Simulation summary

copper in Fm3̄m, no. 225, F randomly substituted for Cu, concentration of 2.9 per 100 host sites; DFT-PBEsol (remark: many defects may have changed form on relaxing); density of states at the Fermi level: 0.30 states/(eV atom)